DFT results

the Si–Ge oxidation reaction between HO$_{2}$⁻ and the SiH$_{2}$(GeH$_{3}$)–GeH$_{3}$ molecular cluster model of SiGe in aqueous solution (3 additional explicit water molecules, 1 M etchant, stepwise oxidation) was studied in B3LYP-D4/C-PCM (remark: this method missed its lab check; ωB97M-V's barriers for Ge and SiGe are far above those from measured etch rates), where its Gibbs energy rise at 25 °C (between the two points that set ωB97M-V's barrier) equals 57.8 kJ/mol.

the gas-phase ion-pair formation e⁻ + MgH(iPr) → Mg(iPr)⁺ + H⁻ + e⁻ was studied in B2GP-PLYP-D3(BJ)//ωB97X-D3(BJ) (remark: not checked against measurements), where its thermochemical threshold energy at 0 K equals 8.52 eV.

Within HISS, an O_3≡Si• defect near the SiO$_{2}$/Si(001) interface (model 2) (2.6 Å into the amorphous SiO2 from interface 1, total charge 0, reaction: Si-H + H2O → Si-OH + H2) (remark: one path at one site in one model; not checked against measurements) is found to have a forward barrier of 1.94 eV.

Within DFT (r2SCAN), polar orthorhombic (Pca21) Hf$_{0.5}$Zr$_{0.5}$O$_{2}$ (ε = -1% (biaxial), (111) film, Hf$_{16}$Zr$_{16}$O$_{64}$ SQS supercell, uniform P reversal along the tetragonal-mediated path) (remark: the same calculation in r2SCAN+rVV10 missed its lab check; real films switch at far lower fields) is found to have an intrinsic coercive field from the path's steepest slope (forward) of 13.3 MV/cm and an intrinsic coercive field from the path's steepest slope (backward) of 13.9 MV/cm.

Within harmonic transition-state theory on rev-vdW-DF2, bond scission in CH$_{2}$NH* yielding CH$_{2}$N* + H* on hexagonal MoSi$_{2}$(10$\bar{1}$1) terminated by Si atoms (remark: this method missed its lab check on barriers) is found to have a log10 of the forward rate constant in s⁻¹ (200 °C) of 2.5, a log10 of the forward rate constant in s⁻¹ (300 °C) of 4.5, a log10 of the forward rate constant in s⁻¹ (400 °C) of 6.0, a log10 of the backward rate constant in s⁻¹ (300 °C, per site at unit coverages) of 4.7 and a log10 of the reaction probability per collision from the gas (300 °C) of 0.0.

an isolated slab with 4 metal-atom layers built from bulk P21/c Hf$_{0.5}$Zr$_{0.5}$O$_{2}$ in the (001) orientation (alternately stacked Hf and Zr planes, 2 F replacing one O at a coverage of 2 substitution(s) per 27 Å² cell on each face) was studied in LDA on r²SCAN+rVV10 geometries (remark: not checked against measurements), where its surface energy (mean of both faces, relative to the crystal and free HF and H2O at 0 K) equals -1.03 J/m², its energy relative to the bulk monoclinic (P21/c) phase and free HF and H2O at 0 K equals -427.6 meV per cation, its energy of the crystal that it was cut from relative to the bulk monoclinic (P21/c) phase equals 0.3 meV per cation, its energy change from the bare film (per O replaced by 2 F, taking up HF and giving off H2O, negative if favorable) equals -2.422 eV and its magnitude of the difference between its faces' vacuum levels equals 0.04 eV.

the gas-phase reaction TiCp(OMe)3 + H2 → TiCpH(OMe)2 + MeOH was studied in transition-state theory on ωB97M(2)//PBE0-D3(BJ) (remark: not checked against measurements), where its log10 of the rate per molecule in s⁻¹ under 100 Pa of the co-reactant (200 °C) equals -12.9, its log10 of the rate per molecule in s⁻¹ under 100 Pa of the co-reactant (300 °C) equals -10.0 and its log10 of the rate per molecule in s⁻¹ under 100 Pa of the co-reactant (400 °C) equals -8.0.

Within RPBE-D3//r²SCAN+rVV10, atomic H adsorbed on Ge(111), with one Cl on each top Ge atom (coverage 0.80 per nm², reacted: HCl (with Cl from the surface, unbound)) (remark: not checked against measurements; other products may be lower) is found to have a reactive adsorption energy from the gas (negative if exothermic) of -1.34 eV.

Within r²SCAN-D4/SMD//B3LYP-D4, the aqueous cleavage of the Si-Cl bond of Si(OSiH3)(OH)2-Cl (a cluster model of SiO2 with leftover Cl) by HF (3 additional explicit H₂O, etchant at 1 mol L⁻¹, alternative pathway (direct, no adduct) rather than the lowest found) (remark: this method missed its lab check) is found to have a Gibbs energy barrier at 25 °C (largest rise from the reactants or any minimum reached first) of 42.4 kJ/mol.

Rh on Si's site in β-Si3N4 in P63/m (net spin 3 μB at charge -2 and 2 μB at charge -3, in a metastable form at charge -3) was studied in DFT (r2SCAN) (remark: a lower electronic state was found; one charge is never the lowest (negative U); such values missed their lab check), where its relaxation energy (charge -2, from the geometry of charge -3) equals 1.65 eV and its relaxation energy (charge -3, from the geometry of charge -2) equals 0.75 eV.

Within r²SCAN+rVV10, Zn$_{0.67}$Mg$_{0.33}$O (wurtzite), Y content 4.17% of cation sites, compensating cation vacancies 2.08% of cation sites (fully relaxed, single Zn$_{29}$Mg$_{16}$Y$_{2}$O$_{48}$ SQS, single domain) (remark: this method missed its lab check) is found to have a piezoelectric constant d33 of 21.4 pm/V, a piezoelectric constant d31 of -8.8 pm/V, a piezoelectric constant d15 of -9.5 pm/V and a piezoelectric constant d33,f of a clamped film (along c) of 10.36 pm/V.

Within DFT (LDA), rutile TiO2 ((001) film at +1% biaxial strain, space group P42/mnm, the ideal rutile cell's axes a ≤ b, single domain at 0 K and fixed strain) (remark: the same calculation in r2SCAN+rVV10 missed its lab check; undoped rutile TiO2 comes out much too soft) is found to have a permittivity between fields of ±1 MV/cm (normal to the film) of 328, a polarization induced by 1 MV/cm (normal to the film) of 28.95 μC/cm² and an energy density stored at 1 MV/cm (normal to the film) of 11.74 J/cm³.

Within HSE06 on r²SCAN geometries, an H atom (neighbours In at 1.77 Å (which has 3 O), Ga at 1.94 Å (4 O); nearest O at 2.30 and 2.65 Å) at an O vacancy holding one H (charge 0; as H on metal; the missing O was bonded to 3 In; nearest metals In at 2.1 Å, In at 2.1 Å, In at 2.2 Å, Zn at 2.9 Å and Ga at 3.5 Å) in amorphous InGaZnO4 (cooled at 3 K/ps) (remark: not checked against measurements; a learned potential made the glass; it may ionize in a larger cell; this form is never the stable one in HSE06) is found to have an isotropic ¹H hyperfine coupling of 101 MHz, a principal ¹H hyperfine value (smallest in size) of 98.0 MHz, a principal ¹H hyperfine value (middle in size) of 100 MHz and a principal ¹H hyperfine value (largest in size) of 104 MHz.

Within HSE06//r²SCAN+rVV10, the reaction HCl(g) → HCl(surface, split or whole) on HCl-modified GaN(0001) (5.7 HCl adsorbed per nm², top Ga initially 75% OH-capped and 25% H$_{2}$O-capped) (cell area 1.05 nm²) (remark: not checked against measurements; a rebuilt layer, which a real surface needn't reach; the polar slab has an unscreened field; the starting surface has a lower form) is found to have a mean reaction energy (from zero up to this coverage) of -1.18 eV and a mean reaction energy (from 3.8 per nm² up to this coverage) of -1.67 eV.

Cr3Si-type Mo$_{3}$Pt (structure optimized with r2SCAN) was studied in LAK (remark: the lattice has imaginary phonons at 295 K in one or more functionals), where its ballistic conductance per area (across the (001) plane) equals 0.715 ×10¹⁵ S/m², its ballistic conductance per area (across the (110) plane) equals 0.774 ×10¹⁵ S/m² and its ballistic conductance per area (across the (111) plane) equals 0.805 ×10¹⁵ S/m².

Within DFT (r2SCAN), phosphorus replacing aluminum in α-Al$_{2}$O$_{3}$ (spin-polarized, total moment 0 μB at charge state +2 and 1 μB at charge state +1) (remark: one charge is never the lowest (negative U); this method missed its lab check) is found to have a transition level above valence band (+2/+1) of 4.14 eV and a transition level below conduction band (+2/+1) of 3.01 eV.